First-principles data

1. MnCo3Li2O8 (R-3m): r2SCAN+U largest atomic moment 2.64 μB, magnetisation 0.00 T, lead of parallel spins over the best other order -2 meV per magnetic atom
2. Cu2KF6 (Ima2): r2SCAN largest atomic moment 0.98 μB, magnetisation 0.00 T, size of the spin polarisation at Fermi level 1 %, lead of parallel spins over the best other order -52.8 meV per magnetic atom
3. Mn9O10 (Cm): r2SCAN+U largest atomic moment 4.00 μB, magnetisation 0.00 T, lead of parallel spins over the best other order -92.5 meV per magnetic atom
4. Ti2NaO4 (P1): r2SCAN+U largest atomic moment 0.63 μB, magnetisation 0.13 T, lead of parallel spins over the best other order 4 meV per magnetic atom
5. SnHgEu (P63mc): r2SCAN largest atomic moment 6.88 μB, magnetisation 0.99 T, size of the spin polarisation at Fermi level 65 %, lead of parallel spins over the best other order 4 meV per magnetic atom
6. V2LiO5 (Cm): r2SCAN+U largest atomic moment 0.65 μB, magnetisation 0.12 T, lead of parallel spins over the best other order 457 meV per magnetic atom
7. RbNiFeF6 (Imma): r2SCAN largest atomic moment 3.99 μB, magnetisation 0.26 T, lead of parallel spins over the best other order -60 meV per magnetic atom
8. Ni2NaTeO6 (C2): r2SCAN largest atomic moment 1.63 μB, magnetisation 0.00 T, lead of parallel spins over the best other order -3 meV per magnetic atom